Simulation summary

crystal	symmetry	case	theory	remark	result
Li$_{2}$MgBr$_{4}$	#65	Bi on the Mg site, 1/8 substitution	r²SCAN+D3(BJ)-ATM	-	net spin moment of the cell 1 μB
Rb$_{3}$PtH$_{5}$	#127	neutral native Rb interstitial, 36-atom supercell	DFT (PBEsol)	doubtful	net spin moment of the cell 0.265 μB; largest spin moment on one atom 0.013 μB